rhombohedral YFeGe2 [R-3m], (11-20)-oriented surface, 6.0-Å-thick slab by MACE-MPA-0 (machine-learned potential) (remark: not the ground state) -> surface energy 1.18 J/m2
rhombohedral La2GaTe [R-3m], (11-20)-oriented surface, 4.3-Å-thick slab by DFT-HSE06 (remark: doubtful: it includes the strain energy of another functional's geometry) -> surface energy 0.84 J/m2
hexagonal Cu3Sn [P63/mmc] by DFT-r2SCAN -> lattice constant a 5.510 Å, lattice constant c 4.278 Å
tetragonal LaRh2PtB [P4/mmm], neutral B vacancy defect (Vac_{B}), 30-atom supercell by r²SCAN+SOC -> density of states within about 0.4 eV of the Fermi level 0.515 states/eV per atom